{"formula": "SnGeBi4Te8", "sg": "C2/m", "case": "sheet, 1 layer", "xc": "DFT-HSE06", "electron affinity (EA) [eV]": 4.30}
{"formula": "(101̄0) wurtzite indium(III) phosphide surface", "sg": "P6₃mc, no. 186", "case": "14.3 Å slab", "xc": "PBE+D3", "electron affinity (EA) [eV]": 4.03, "experiment": "InP (zincblende, F-43m): electron affinity 4.35 eV (300 K)"}
{"formula": "Sb4SSe2Te3", "case": "sheet", "xc": "SCAN", "remark": "doubtful", "electron affinity (EA) [eV]": 4.15}
{"formula": "BiSb₃Te₆", "case": "neutral point defect V_{Te} (site 5 of 6) in a sheet, 20 atoms/cell", "xc": "DFT-HSE06", "remark": "doubtful: the run may have ended in a false, metastable or unconverged electronic or spin state", "electron affinity (EA) [eV]": 4.25}